1. orthorhombic Ba₂SnF₆ (Immm): SevenNet-0 (machine-learned potential) (remark: without LO-TO splitting) highest zone-center phonon frequency 286 cm-1
2. NaAlSe2 (C2/c), +0.8% biaxial strain in the (001) plane: r²SCAN (remark: without LO-TO splitting) highest zone-center phonon frequency 424 cm-1
3. orthorhombic WMoRuPt (Pmmm): PET-MAD-S 1.6 (machine-learned potential) (remark: without LO-TO splitting) highest zone-center phonon frequency 214 cm-1
4. tetragonal Ga₂PN (P4/mmm), ε_biax = +2.4% in the (001) plane, all other strains zero: r²SCAN (remark: without LO-TO splitting) highest zone-center phonon frequency 397 cm-1
5. antiperovskite Mn3InN (Pm-3m): GGA-PBEsol (remark: without LO-TO splitting) highest zone-center phonon frequency 508 cm-1
6. Li3Sn (Fm-3m), at 3 GPa: HSEsol (remark: without LO-TO splitting) highest zone-center phonon frequency 404 cm-1
7. Ag2S3 (Fdd2): r²SCAN (remark: without LO-TO splitting) highest zone-center phonon frequency 455 cm-1
8. NiAs-type TiSe (P63/mmc): PET-MAD-S 1.6 (machine-learned potential) (remark: without LO-TO splitting) highest zone-center phonon frequency 289 cm-1